First-principles data

At the PBE0-D3(BJ) on r2SCAN+rVV10 geometries level, the reaction Si-H + HCl → Si-Cl + H2 of one molecule with one Si-H bond in SiN:H (Si-rich, amorphous, H content 13 at.%, model Si52N56H16) (attacked Si[1H, 2N, 1Si] on a typical 1.48 Å bond, leaving H[1Si]) (remark: barely checked against measurements; the glass is a bond-switching model; probably about 0.2 eV too low, to judge by coupled cluster on molecules; the highest of 2 saddles; a higher saddle may lie on the way) shows a transition-state energy (relative to the free gas and the empty glass) of 1.44 eV and an activation barrier (from the molecule's lowest state beside the bond) of 1.13 eV.
According to RPBE//r2SCAN+rVV10, the reaction N2H4 → NHNH2* + H* (dissociative adsorption) on uncovered Ti(0001) surface (periodic surface cell, 1.19 nm²) (remark: r2SCAN+rVV10 missed its lab check on barriers; its electronic state is in doubt; r2SCAN+rVV10's magnetism here may be an artefact) has a transition-state energy (relative to the separated reactants) of -0.48 eV and a reverse barrier of 2.31 eV.